Computed values

trigonal Re4ZrHf [No. 164] by DFT-PBE → formation energy from the elements -0.38 eV/atom
hexagonal Hf9S [No. 187], species: O2 by r²SCAN+rVV10 → energy release (−ΔE) on reactive uptake of O2 12.42 eV per molecule, O2 uptake by weight in the first reaction step 1.1 %